Simulation summary

Calculations on the reaction GeH4(g) → GeH3* + H* (dissociative adsorption; GeH3 goes to the Ge atom and H to the Si atom) at the two atoms of one dimer (bare Si and bare Ge) on bare Si(001)-2×1 surface (2.36 nm² surface cell) with transition-state theory on RPBE//r²SCAN+rVV10 (remark: r2SCAN+rVV10 missed its lab check on barriers) yield a decadic logarithm of the rate per available site in 1/s, from the gas phase over the barrier, at 1 Torr and 400 °C of -0.4, a decadic logarithm of the rate per available site in 1/s, from the gas phase over the barrier, at 1 Torr and 600 °C of 0.4, a decadic logarithm of the rate per available site in 1/s, from the gas phase over the barrier, at 1 Torr and 800 °C of 1.0 and a decadic logarithm of the rate per available site in 1/s, from the gas phase over the barrier, at 1 Torr and 1000 °C of 1.4.